First-principles data

crystal, case, theory, "closest argon–lead distance, charge state 0 [Å]"
galena (PbS), point defect Ar_i, DD-RSH-CAM, 2.93